[DFT (LDA)] orthorhombic BiAgSCl2 (Cmcm): formation energy = -0.76 eV per atom
[DFT-PBEsol] cubic PbCoFeCr (F-43m) (remark: without LO-TO splitting): highest zone-center phonon frequency = 220 cm⁻¹
[GW (G₀W₀@r²SCAN)] PdP2 (C2/c), -2.4% uniaxial strain along [001], other dimensions held: calculated smallest direct gap = 1.036 eV
[DFT-r2SCAN] monoclinic Sn3Ge3Se4Te2 (Cm): shear modulus (Hill average) = 17.96 GPa, Young's modulus (Hill average) = 44.90 GPa, Poisson's ratio (Hill average) = 0.250, longitudinal speed of sound in a polycrystal = 3.068 km/s, transverse speed of sound in a polycrystal = 1.772 km/s, elastic Debye temperature = 193.6 K
[rVV10] monoclinic GaSbSeTe2 (C2/m): lowest optical phonon at the zone centre (negative if imaginary) = 21.16 cm⁻¹
[DFT-PBEsol] rhombohedral AgScS2 (R-3m): elastic constant C44 = 0.48 GPa
[DFT-PBEsol] rhombohedral InTlSr2Cl6 (R3): volume = 32.7 Å³ per atom
[DFT-r2SCAN] tetragonal W2Ca3N6 (I4/mmm), -2.4% (001) biaxial strain: volume = 13.1 Å³ per atom
[rVV10] monoclinic Y2Br4ICl (Cm): calculated smallest direct gap = 3.267 eV
[DFT-HSE06] tetragonal GaFe6Ge (P4/mmm) (remark: doubtful: it relaxed to a cell whose proportions differ from the given one's by over 8%): formation energy = -0.12 eV per atom
[DFT-r2SCAN] Ti2SiC (P4/mmm), +1% uniaxial strain along [100]: lattice constant c = 4.760 Å, density = 4.223 g/cm³, mean distance to the nearest neighbour = 2.369 Å, shortest distance from C to its first shell of neighbours = 2.369 Å, longest distance from C to its first shell of neighbours = 2.380 Å, mean transverse strain = -0.254 %
[DFT-PBEsol] cubic Sn4ZnMg7 (P-43m): density of states within about 0.4 eV of the Fermi level = 0.163 states/eV per atom, shear modulus (Hill average) = 22.26 GPa, Young's modulus (Hill average) = 57.25 GPa, elastic constant C11 = 71.67 GPa, elastic constant C12 = 31.01 GPa, elastic constant C44 = 23.65 GPa
[MACE-MPA-0 (machine-learned potential)] tetragonal In2LaO4I (P4/mmm) (remark: without LO-TO splitting): highest zone-center phonon frequency = 496 cm⁻¹
[DFT-PBEsol] TlInCl2F4 (C2/m): elastic Debye temperature = 219.7 K
[DFT-PBEsol] trigonal Al2CuTi3 (P3m1) (remark: without LO-TO splitting): highest zone-center phonon frequency = 344 cm⁻¹
[MS2] tetragonal Ir2Ti2La (I4/mmm): density of states within about 0.2 eV of the Fermi level = 0.957 states/eV per atom
[DFT-PBEsol] tetragonal Nb2V (I4/mmm): volume = 16.0 Å³ per atom
[DFT-r2SCAN] Na2CaPbBr6 (R3): formation energy = -1.83 eV per atom
[DFT-r2SCAN] AlMn2B2 MAB phase, uniaxial strain ε = +1% along [100] (remark: without LO-TO splitting): highest zone-center phonon frequency = 910 cm⁻¹
[DFT-PBEsol] tetragonal Ca2RbCsAs2 (P4mm): long-wavelength refractive index (mean over directions) = 2.479
[SCAN+rVV10] rhombohedral RhRbCs2F6 (R-3) (remark: doubtful): calculated smallest direct gap = 3.063 eV
[SOGGA] Li2MgHgSb2 (P-4m2): formation energy = -0.38 eV per atom
[DFT-HSE06] ScZrTaO6 (P42nm), -2.4% biaxial strain in the (001) plane: strain normal to the (001) plane = 1.633 %
[DFT-HSE06] orthorhombic Ga2AlMo3Sb3 (Fmm2), -1.6% (100) biaxial strain: density of states within about 0.2 eV of the Fermi level = 0.053 states/eV per atom, energy relative to the unstrained cell = 11.30 meV/atom, mean in-plane stress, positive in tension = -6.948 GPa
[r²SCAN+rVV10] Zr2TiTe6 (R-3) (remark: without LO-TO splitting): highest zone-center phonon frequency = 233 cm⁻¹
[DFT-HSE06] tetragonal AgCoSc2 (P4/mmm): volume = 18.4 Å³ per atom
[DFT-r2SCAN] tetragonal SnCo2Rh (P4/mmm) (remark: without LO-TO splitting): highest zone-center phonon frequency = 231 cm⁻¹
[DFT-r2SCAN] hexagonal AlZn4Ag2Si (P-6m2): density = 6.691 g/cm³, mean distance to the nearest neighbour = 2.576 Å, lattice constant a = 4.375 Å, lattice constant c = 7.968 Å, mean distance from the Ag site to its 11 nearest neighbours = 2.729 Å
[DFT-PBEsol] cubic ZnCaRb2F6 (Fm-3m): volume = 15.5 Å³ per atom
[HISS+SOC] orthorhombic TlRb2I3 (Immm): volume = 48.1 Å³ per atom
[rev-vdW-DF2] hexagonal AuScGe (P6_3mc): density of states within about 0.2 eV of the Fermi level = 0.324 states/eV per atom
[r²SCAN+D3(BJ)] orthorhombic Al3GaN3P (Amm2), at p = 3 GPa: volume = 12.5 Å³ per atom